## hydroxylated rutile SnO<sub>2</sub>(110) (4.7 terminal OH nm⁻², 4.7 bridging OH nm⁻²), reaction O-GaEt2* + H2O → O-GaEt(OH)* + C2H6 (co-reactant's ligand exchange; following O-H* + GaEt3 → O-GaEt2* + C2H6; the grafted Ga is bonded to one O and one OH of the surface), cell cross-section 1.29 nm² parallel to the surface
transition-state theory on HSE06-D3(BJ)//r2SCAN+rVV10 results
remark: r2SCAN+rVV10 missed its lab check on barriers; sensitive to the slab's thickness
log rate (base 10, s⁻¹ per free site) with the gas at 1 Torr as the initial state, at 100 °C: -5.2
log rate (base 10, s⁻¹ per free site) with the gas at 1 Torr as the initial state, at 200 °C: -3.7
log rate (base 10, s⁻¹ per free site) with the gas at 1 Torr as the initial state, at 300 °C: -2.7
log rate (base 10, s⁻¹ per free site) with the gas at 1 Torr as the initial state, at 400 °C: -2.0
log10[k(100 °C)/s⁻¹], starting from the adsorbed state: -3.6
log10[k(200 °C)/s⁻¹], starting from the adsorbed state: -0.2

## slab of Ge(111) whose top-layer atoms are each capped with one H, etch step (*Ge)GeHF2 + HF(g) → *GeH + GeHF3(g) (HF breaking the last Ge-Ge back bond), computational cell spanning 1.25 nm² in the surface plane
transition-state theory on RPBE//r2SCAN+rVV10 results
remark: r2SCAN+rVV10 missed its lab check on barriers
log10 of the rate of passage through the TS in s⁻¹ per free site from the gas-phase reactant at 1 Torr and 25 °C: -25.7
log10 of the rate of passage through the TS in s⁻¹ per free site from the gas-phase reactant at 1 Torr and 250 °C: -13.3
log10 of the rate of passage through the TS in s⁻¹ per free site from the gas-phase reactant at 1 Torr and 600 °C: -6.6

## Si0.5Ge0.5(100)-(2×1), with one H on each dimer atom, etch step (*Ge)(*Si)(*SiH)GeF + HF(g) → (*Si)(*SiH)GeF2 + *GeH (HF breaking the Ge-Ge back bond), at the Ge that starts bonded to F at 1.77, Si at 2.40, Si at 2.47 and Ge at 2.44 Å, whose 2.44 Å bond breaks, 1.22 nm² cell
transition-state theory on r2SCAN+rVV10 results
remark: this method missed its lab check on barriers; one random arrangement of the alloy
log10 of the rate of passage through the TS in s⁻¹ per free site from the gas-phase reactant at 1 Torr and 25 °C: -16.1
log10 of the rate of passage through the TS in s⁻¹ per free site from the gas-phase reactant at 1 Torr and 250 °C: -8.1
log10 of the rate of passage through the TS in s⁻¹ per free site from the gas-phase reactant at 1 Torr and 600 °C: -3.6
log base 10 of the per-second reaction rate constant of the adsorbed species at 25 °C: -15.0
log base 10 of the per-second reaction rate constant of the adsorbed species at 250 °C: -3.3
log base 10 of the per-second reaction rate constant of the adsorbed species at 600 °C: 3.0

## clean bixbyite Sc<sub>2</sub>O<sub>3</sub>(111), ligand transfer O* + SOCl2 → O-SOCl* + Cl*, which hands Cl to a top Sc atom (originally bonded to 5 O), simulation cell with a 1.67 nm² cross-section parallel to the surface
transition-state theory on rev-vdW-DF2//r2SCAN+rVV10 results
remark: not checked against measurements; the ligand ends on another atom
lg(r/s⁻¹) per free surface site at 150 °C, starting from the gas at a pressure of 1 Torr: 3.0
lg(r/s⁻¹) per free surface site at 250 °C, starting from the gas at a pressure of 1 Torr: 2.5
lg(r/s⁻¹) per free surface site at 350 °C, starting from the gas at a pressure of 1 Torr: 2.2
log10 of the kinetic constant in s⁻¹ for the adsorbed molecule passing over the barrier at 150 °C: 5.5
log10 of the kinetic constant in s⁻¹ for the adsorbed molecule passing over the barrier at 250 °C: 6.9
log10 of the kinetic constant in s⁻¹ for the adsorbed molecule passing over the barrier at 350 °C: 7.8

## diamond(100)-(2×1), with one H on each dimer atom, etch step H2O2(g) → H2O (near the surface, with no covalent bond to it) + O (on a further C and a further H), with the surface's C-H parted (the first reaction of H2O2 near the C-C back bond of (*C)2(*CH)CH), 1.01 nm² cell
transition-state theory on RPBE//r2SCAN+rVV10 results
remark: r2SCAN+rVV10 missed its lab check on barriers; another bond may react more easily; its electronic state is in doubt
lg(r/s⁻¹) per free surface site at 25 °C, starting from the gas at a pressure of 1 Torr: -21.5
lg(r/s⁻¹) per free surface site at 250 °C, starting from the gas at a pressure of 1 Torr: -11.0
lg(r/s⁻¹) per free surface site at 600 °C, starting from the gas at a pressure of 1 Torr: -5.2

## clean (110) GaP, reaction NH3(g) → NH2* + H* (dissociative adsorption; NH2 goes to the Ga atom and H to the P atom) at two bonded surface atoms (bare Ga and bare P), calculated in a cell of 1.25 square nanometers
transition-state theory on r2SCAN+rVV10 results
remark: this method missed its lab check on barriers
lg(r/s⁻¹) per vacant site for reaction from the gas phase at 400 °C and 1 Torr: -1.0
lg(r/s⁻¹) per vacant site for reaction from the gas phase at 550 °C and 1 Torr: -0.4
lg(r/s⁻¹) per vacant site for reaction from the gas phase at 700 °C and 1 Torr: 0.1
base-10 log of the elementary-step rate constant, in s⁻¹, from the adsorbed initial state at 400 °C: -0.7
base-10 log of the elementary-step rate constant, in s⁻¹, from the adsorbed initial state at 550 °C: 1.8
base-10 log of the elementary-step rate constant, in s⁻¹, from the adsorbed initial state at 700 °C: 3.6

## clean InAs(001)-β2(2×4), reaction SiH4(g) → SiH3* + H* (dissociative adsorption; SiH3 goes to the As atom and H to the In atom) at a threefold atom at the trench's edge and the dimer atom that it bears (bare In and bare As), cell cross-section 2.96 nm² parallel to the surface
transition-state theory on HSE06-D3(BJ)//r2SCAN+rVV10 results
remark: r2SCAN+rVV10 missed its lab check on barriers
log rate (base 10, s⁻¹ per free site) with the gas at 1 Torr as the initial state, at 400 °C: -2.9
log rate (base 10, s⁻¹ per free site) with the gas at 1 Torr as the initial state, at 550 °C: -1.7
log rate (base 10, s⁻¹ per free site) with the gas at 1 Torr as the initial state, at 700 °C: -0.9
log10[k(400 °C)/s⁻¹], starting from the adsorbed state: 2.8
log10[k(550 °C)/s⁻¹], starting from the adsorbed state: 4.4
log10[k(700 °C)/s⁻¹], starting from the adsorbed state: 5.6

## β-Si3N4(0001) with 6.0 NH2 and 6.0 NH per nm², reaction N-Zr(NEtMe)3* + NH3 → N-Zr(NH2)(NEtMe)2* + HNEtMe (co-reactant's ligand exchange; following N-H* + Zr(NEtMe)4 → N-Zr(NEtMe)3* + HNEtMe; the grafted Zr is bonded to one NH and one NH2 of the surface), 1.50 nm² cell
transition-state theory on rev-vdW-DF2//r2SCAN+rVV10 results
remark: r2SCAN+rVV10 missed its lab check on barriers
log rate (base 10, s⁻¹ per free site) with the gas at 1 Torr as the initial state, at 100 °C: -0.2
log rate (base 10, s⁻¹ per free site) with the gas at 1 Torr as the initial state, at 200 °C: 0.4
log rate (base 10, s⁻¹ per free site) with the gas at 1 Torr as the initial state, at 300 °C: 0.8
log rate (base 10, s⁻¹ per free site) with the gas at 1 Torr as the initial state, at 400 °C: 1.1
log10[k(100 °C)/s⁻¹], starting from the adsorbed state: 2.8
log10[k(200 °C)/s⁻¹], starting from the adsorbed state: 4.9

## β-ZrF<sub>4</sub>(100) plus one ZrF<sub>4</sub> formula unit, ligand transfer F* + SOCl2 → Cl* + SOFCl, which hands Cl to the added Zr atom (originally bonded to 6 F), simulation cell with a 1.54 nm² cross-section parallel to the surface
transition-state theory on RPBE//r2SCAN+rVV10 results
remark: r2SCAN+rVV10 missed its lab check on barriers; a higher saddle may lie on the way; the barrier may be largely the molecule's release from another site
lg(r/s⁻¹) per free surface site at 150 °C, starting from the gas at a pressure of 1 Torr: -13.6
lg(r/s⁻¹) per free surface site at 250 °C, starting from the gas at a pressure of 1 Torr: -10.9
lg(r/s⁻¹) per free surface site at 350 °C, starting from the gas at a pressure of 1 Torr: -9.0

## bare bixbyite In2O3(111), etch step CH2F2(g) → CH2F (on 1 O) + F (on 2 In) (CH2F2 breaking its C-F bond), 1.78 nm² cell
transition-state theory on RPBE//r2SCAN+rVV10 results
remark: not checked against measurements
log10 of the rate of passage through the TS in s⁻¹ per free site from the gas-phase reactant at 1 Torr and 25 °C: -24.5
log10 of the rate of passage through the TS in s⁻¹ per free site from the gas-phase reactant at 1 Torr and 250 °C: -13.0
log10 of the rate of passage through the TS in s⁻¹ per free site from the gas-phase reactant at 1 Torr and 600 °C: -6.7

## 4H-SiC(000-1), with one H on each top C atom, etch step (*Si)3CH + HCl(g) → (*Si)3CCl + H2(g) (HCl replacing H), 0.98 nm² cell
transition-state theory on r2SCAN+rVV10 results
remark: this method missed its lab check on barriers; on the hexagonally stacked one of this polytype's two terraces
log10 of the rate of passage through the TS in s⁻¹ per free site from the gas-phase reactant at 1 Torr and 25 °C: -50.2
log10 of the rate of passage through the TS in s⁻¹ per free site from the gas-phase reactant at 1 Torr and 250 °C: -26.8
log10 of the rate of passage through the TS in s⁻¹ per free site from the gas-phase reactant at 1 Torr and 600 °C: -14.1
log base 10 of the per-second reaction rate constant of the adsorbed species at 25 °C: -44.1
log base 10 of the per-second reaction rate constant of the adsorbed species at 250 °C: -19.7

## hydroxylated wurtzite ZnO(10-10), with 3.0 terminal OH, 3.0 bridging OH and 3.0 H2O per nm², reaction O-H* + InMe3 → O-InMe2* + CH4 (first ligand exchange), 1.34 nm² cell
transition-state theory on RPBE//r2SCAN+rVV10 results
remark: r2SCAN+rVV10 missed its lab check on barriers
log rate (base 10, s⁻¹ per free site) with the gas at 1 Torr as the initial state, at 100 °C: -8.8
log rate (base 10, s⁻¹ per free site) with the gas at 1 Torr as the initial state, at 200 °C: -6.9
log rate (base 10, s⁻¹ per free site) with the gas at 1 Torr as the initial state, at 300 °C: -5.7
log rate (base 10, s⁻¹ per free site) with the gas at 1 Torr as the initial state, at 400 °C: -4.8

## α-cristobalite SiO<sub>2</sub>(101) with single silanols (one OH per surface Si) at 4.9 per nm², reaction O-Fe(C5H5)* + H2O → O-Fe(OH)* + CpH (co-reactant's ligand exchange; following O-H* + FeCp2 → O-Fe(C5H5)* + CpH; the grafted Fe is bonded to one O and one OH of the surface), cell cross-section 1.63 nm² parallel to the surface
transition-state theory on ωB97M-V//r2SCAN+rVV10 results
remark: r2SCAN+rVV10 missed its lab check on barriers; the products lie above the transition state
log rate (base 10, s⁻¹ per free site) with the gas at 1 Torr as the initial state, at 100 °C: 3.3
log rate (base 10, s⁻¹ per free site) with the gas at 1 Torr as the initial state, at 200 °C: 3.0
log rate (base 10, s⁻¹ per free site) with the gas at 1 Torr as the initial state, at 300 °C: 2.8
log rate (base 10, s⁻¹ per free site) with the gas at 1 Torr as the initial state, at 400 °C: 2.7
log10 k (s⁻¹) for barrier crossing starting from an intermediate, 100 °C: 2.7
log10 k (s⁻¹) for barrier crossing starting from an intermediate, 200 °C: 4.8

## Si(100)-(2×1), with one H on each dimer atom, reaction Si-H* + BCl3 → Si-Cl* + BHCl2 (ligand's swap with surface hydrogen), 1.18 nm² cell
transition-state theory on HSE06-D3(BJ)//r2SCAN+rVV10 results
remark: not checked against measurements
lg(r/s⁻¹) per vacant site for reaction from the gas phase at 100 °C and 1 Torr: -2.7
lg(r/s⁻¹) per vacant site for reaction from the gas phase at 200 °C and 1 Torr: -1.8
lg(r/s⁻¹) per vacant site for reaction from the gas phase at 300 °C and 1 Torr: -1.2
lg(r/s⁻¹) per vacant site for reaction from the gas phase at 400 °C and 1 Torr: -0.8
base-10 log of the elementary-step rate constant, in s⁻¹, from the adsorbed initial state at 100 °C: 3.6
base-10 log of the elementary-step rate constant, in s⁻¹, from the adsorbed initial state at 200 °C: 5.3

## bare Ge(001)-2×1 surface, reaction H2O(g) → OH* + H* (dissociative adsorption; OH goes to the Ge atom and H to the Sn atom) at the two atoms of one dimer (bare Ge and bare Sn), cell cross-section 2.56 nm² parallel to the surface
transition-state theory on rev-vdW-DF2//r2SCAN+rVV10 results
remark: r2SCAN+rVV10 missed its lab check on barriers
log rate (base 10, s⁻¹ per free site) with the gas at 1 Torr as the initial state, at 300 °C: -3.3
log rate (base 10, s⁻¹ per free site) with the gas at 1 Torr as the initial state, at 400 °C: -2.5
log rate (base 10, s⁻¹ per free site) with the gas at 1 Torr as the initial state, at 500 °C: -1.8
log10[k(300 °C)/s⁻¹], starting from the adsorbed state: 2.9
log10[k(400 °C)/s⁻¹], starting from the adsorbed state: 4.3
log10[k(500 °C)/s⁻¹], starting from the adsorbed state: 5.3

## clean GaAs(110), etch step CHF3(g) → CHF2 (on 1 As) + F (on 1 Ga) (CHF3 breaking its C-F bond), computational cell spanning 1.35 nm² in the surface plane
transition-state theory on r2SCAN+rVV10 results
remark: not checked against measurements
log10 of the rate of passage through the TS in s⁻¹ per free site from the gas-phase reactant at 1 Torr and 25 °C: -13.9
log10 of the rate of passage through the TS in s⁻¹ per free site from the gas-phase reactant at 1 Torr and 250 °C: -7.2
log10 of the rate of passage through the TS in s⁻¹ per free site from the gas-phase reactant at 1 Torr and 600 °C: -3.3
log base 10 of the per-second reaction rate constant of the adsorbed species at 25 °C: -8.2
log base 10 of the per-second reaction rate constant of the adsorbed species at 250 °C: 0.2
log base 10 of the per-second reaction rate constant of the adsorbed species at 600 °C: 4.8

## bare Cu(100), reaction H2O → OH* + H* (dissociative adsorption), 1.01 nm² cell
transition-state theory on rev-vdW-DF2//r2SCAN+rVV10 results
remark: r2SCAN+rVV10 missed its lab check on barriers
log rate (base 10, s⁻¹ per free site) with the gas at 1 Torr as the initial state, at 100 °C: -2.9
log rate (base 10, s⁻¹ per free site) with the gas at 1 Torr as the initial state, at 200 °C: -1.8
log rate (base 10, s⁻¹ per free site) with the gas at 1 Torr as the initial state, at 300 °C: -1.0
log rate (base 10, s⁻¹ per free site) with the gas at 1 Torr as the initial state, at 400 °C: -0.5
log10[k(100 °C)/s⁻¹], starting from the adsorbed state: 2.1
log10[k(200 °C)/s⁻¹], starting from the adsorbed state: 4.0

## GaN(0001), with OH on three in four of the top Ga atoms and H2O on the rest, reaction O-H* + InMe3 → O-InMe2* + CH4 (first ligand exchange), 1.05 nm² cell
transition-state theory on HSE06-D3(BJ)//r2SCAN+rVV10 results
remark: r2SCAN+rVV10 missed its lab check on barriers; other bonds change too; the polar slab has an unscreened field
log rate (base 10, s⁻¹ per free site) with the gas at 1 Torr as the initial state, at 400 °C: 4.4
log10[k(100 °C)/s⁻¹], starting from the adsorbed state: 9.4
log10[k(200 °C)/s⁻¹], starting from the adsorbed state: 10.2
log10[k(300 °C)/s⁻¹], starting from the adsorbed state: 10.6
log10[k(400 °C)/s⁻¹], starting from the adsorbed state: 11.0

## amorphous Si2N2O with 1.7 NH2, 3.4 OH and 3.4 NH per nm², reaction NH2* + H2S → SH* + NH3 (surface group's replacement), calculated in a cell of 1.18 square nanometers
transition-state theory on rev-vdW-DF2//r2SCAN+rVV10 results
remark: not checked against measurements; a higher saddle may lie on the way; its edge-sharing tetrahedra may be unusually reactive; one patch of a glass that a learned potential made
lg(r/s⁻¹) per vacant site for reaction from the gas phase at 100 °C and 1 Torr: -1.4
lg(r/s⁻¹) per vacant site for reaction from the gas phase at 200 °C and 1 Torr: -0.8
lg(r/s⁻¹) per vacant site for reaction from the gas phase at 300 °C and 1 Torr: -0.4
lg(r/s⁻¹) per vacant site for reaction from the gas phase at 400 °C and 1 Torr: -0.1
base-10 log of the elementary-step rate constant, in s⁻¹, from the adsorbed initial state at 100 °C: 3.7
base-10 log of the elementary-step rate constant, in s⁻¹, from the adsorbed initial state at 200 °C: 5.3

## adsorbate-free InP(001)-2×4 with mixed dimers, reaction As(CH3)3(g) → As(CH3)2* + CH3* (dissociative adsorption; As(CH3)2 goes to the P atom and CH3 to the In atom) at the two atoms of one dimer (bare In and bare P), calculated in a cell of 2.77 square nanometers
transition-state theory on HSE06-D3(BJ)//r2SCAN+rVV10 results
remark: r2SCAN+rVV10 missed its lab check on barriers
lg(r/s⁻¹) per vacant site for reaction from the gas phase at 400 °C and 1 Torr: -5.3
lg(r/s⁻¹) per vacant site for reaction from the gas phase at 550 °C and 1 Torr: -3.9
lg(r/s⁻¹) per vacant site for reaction from the gas phase at 700 °C and 1 Torr: -2.9
base-10 log of the elementary-step rate constant, in s⁻¹, from the adsorbed initial state at 400 °C: -1.5
base-10 log of the elementary-step rate constant, in s⁻¹, from the adsorbed initial state at 550 °C: 1.1
base-10 log of the elementary-step rate constant, in s⁻¹, from the adsorbed initial state at 700 °C: 2.9

## tetragonal SrTiO<sub>3</sub>(001) (clean, TiO<sub>2</sub>-terminated), etch step PF3(g) → F (on 1 Ti) + PF2 (on 1 O and 1 Ti) (PF3 breaking its P-F bond), simulation cell with a 1.21 nm² cross-section parallel to the surface
transition-state theory on r2SCAN+rVV10 results
remark: not checked against measurements
lg(r/s⁻¹) per free surface site at 600 °C, starting from the gas at a pressure of 1 Torr: 4.1

## otherwise clean AlN(10-10), reaction Al(CH3)3(g) + NH2* → NH(Al(CH3)2)* + CH4(g) (exchange with a surface group; the two bonds swap partners) at a surface Al atom, a neighbouring N bears H, 1.23 nm² cell
transition-state theory on r2SCAN+rVV10 results
remark: not checked against measurements
log rate (base 10, s⁻¹ per free site) with the gas at 1 Torr as the initial state, at 1100 °C: 1.2
log rate (base 10, s⁻¹ per free site) with the gas at 1 Torr as the initial state, at 1350 °C: 0.9
log rate (base 10, s⁻¹ per free site) with the gas at 1 Torr as the initial state, at 1600 °C: 0.7
log10[k(1100 °C)/s⁻¹], starting from the adsorbed state: 7.6
log10[k(1350 °C)/s⁻¹], starting from the adsorbed state: 8.5
log10[k(1600 °C)/s⁻¹], starting from the adsorbed state: 9.1

## hydroxylated alpha-Al<sub>2</sub>O<sub>3</sub> (0001) surface with 15.3 bridging OH groups per square nanometre, reaction O-H* + SbCl3 → O-SbCl2* + HCl (first ligand exchange), cell cross-section 1.37 nm² parallel to the surface
transition-state theory on RPBE//r2SCAN+rVV10 results
remark: r2SCAN+rVV10 missed its lab check on barriers; a higher saddle may lie on the way
log rate (base 10, s⁻¹ per free site) with the gas at 1 Torr as the initial state, at 100 °C: -13.2
log rate (base 10, s⁻¹ per free site) with the gas at 1 Torr as the initial state, at 200 °C: -10.2
log rate (base 10, s⁻¹ per free site) with the gas at 1 Torr as the initial state, at 300 °C: -8.2
log rate (base 10, s⁻¹ per free site) with the gas at 1 Torr as the initial state, at 400 °C: -6.8

## glassy HfF<sub>4</sub>, ligand transfer F* + CCl4 → Cl* + CFCl3, which hands Cl to a top Hf atom (originally bonded to 6 F), simulation cell with a 1.39 nm² cross-section parallel to the surface
transition-state theory on ωB97M-V//r2SCAN+rVV10 results
remark: r2SCAN+rVV10 missed its lab check on barriers; one site of one small amorphous model; the saddle may be that of another motion
lg(r/s⁻¹) per free surface site at 150 °C, starting from the gas at a pressure of 1 Torr: -2.5
lg(r/s⁻¹) per free surface site at 250 °C, starting from the gas at a pressure of 1 Torr: -1.8
lg(r/s⁻¹) per free surface site at 350 °C, starting from the gas at a pressure of 1 Torr: -1.2
log10 of the kinetic constant in s⁻¹ for the adsorbed molecule passing over the barrier at 150 °C: 3.3
log10 of the kinetic constant in s⁻¹ for the adsorbed molecule passing over the barrier at 250 °C: 5.0
log10 of the kinetic constant in s⁻¹ for the adsorbed molecule passing over the barrier at 350 °C: 6.2